Simulation summary

The recoil ejection of F from the surface of HF-treated Si(110) (starting termination of one H per top Si, uptake of 1.6 HF per nm²) (F knocked outward at 0° to the surface normal, no atom higher, 1 F-Si bond to the substrate, 1.25 nm² supercell at 0 K) was studied in PBEsol on r2SCAN geometries (remark: the same calculation in r2SCAN missed its lab check on differences between elements' cohesive energies), where its frozen-atom removal energy (to take neutral F far away with every atom frozen) equals 6.90 eV.

Within r2SCAN with HSE06 band edges, Y on Te's site in α-TeO2 (P41212) (in the growth that favours it most, with chemical potentials relative to the elements of -9 eV for Y and -0.97 eV for Te) (remark: not converged with the cell's size; not checked against measurements) is found to have a formation energy with Fermi level at valence band top (charge +1) of 1.06 eV.

Within HSE, interstitial palladium (Pd_i) in In3AlAs4 (#215) (alloy with an ordered atomic arrangement) (remark: a lower state may be missing; this method missed its lab check) is found to have a highest stable charge of 1 e and a lowest stable charge of 0.00 e.

the reaction RuCl2(CO)3* → RuCl2(CO)2* + CO* on Ru/Si-terminated CsCl-type RuSi(110) precovered with 4.1 I per nm² (0.97 nm² surface supercell) was studied in RPBE//rev-vdW-DF2, where its activation barrier from the adsorbed reactant equals 2.85 eV and its energy of the transition state relative to the gas-phase reactant equals 2.54 eV.

Within rev-vdW-DF2, CH2 on the CH3-modified NiSi2(111) slab (silicon termination, initial CH3 surface density 3.5 per nm²) (1.15 nm² surface supercell) (remark: this method missed its lab check on clean surfaces) is found to have a formation energy (against CH4(g) and H2(g)) of 1.06 eV and a change in adsorption energy from the clean surface (positive if weaker) of -0.01 eV.

An O vacancy (charge +2; 0.7 Å into the monoclinic HfO2 from the interface; nearest its centre are O at 2.1 Å, Hf at 2.1 Å and Hf at 2.2 Å) in a stack of HfO2 (monoclinic, (001) orientation) on SiO2 (amorphous) was studied in PBEsol on HSE06 geometries (remark: atoms' shifts narrowly missed their lab check; one small model of the interface), where its initial-state O 1s binding-energy shift caused by the defect (one atom 3.1 Å from the defect's centre) equals 0.53 eV, its initial-state O 1s binding-energy shift caused by the defect (one atom 3.4 Å from the defect's centre, the lower in value of 2 sorts there) equals 0.56 eV, its initial-state O 1s binding-energy shift caused by the defect (one atom 3.4 Å from the defect's centre, the higher in value of 2 sorts there) equals 0.62 eV, its initial-state Hf 4f binding-energy shift caused by the defect (one atom 3.6 Å from the defect's centre) equals 0.63 eV and its initial-state O 1s binding-energy shift caused by the defect (one atom 3.7 Å from the defect's centre) equals 0.65 eV.

Within r²SCAN, an N dangling bond (backed by three Ga) with added F near the interface of Al2SiO5 on GaN(0001) (1.2 Å into the GaN from interface 2, the N face, (000-1), of GaN against Al2SiO5) (remark: one site in one model; one charge is only metastable; a lower structure may be missing; the passivant doesn't stay bonded at the defect; the defect moves or rebonds away from this site; its depth differs with its charge; the same calculation in HSE06 missed its lab check) is found to have a transition level above valence band of GaN (0/-1) of -0.05 eV.

Within HSE06+D3(BJ)//r2SCAN+rVV10, Ag_4 cluster supported on a MoSe2 monolayer (before reaction with the surface) (remark: the same calculation in r2SCAN+rVV10 missed its lab check) is found to have an energy of the heaped or upright form less the flat-lying form of -0.09 eV.